Calculated properties

barium metavanadate (C2/m) by PBEsol → volume 18 Å3/atom
TaCu<sub>2</sub> (P6/mmm) by PBEsol → volume 13 Å3/atom
VNbO<sub>4</sub> (C2/m) by PBEsol → volume 12 Å3/atom
VMoSiGe3 (Cm) by BEEF-vdW → volume 15 Å3/atom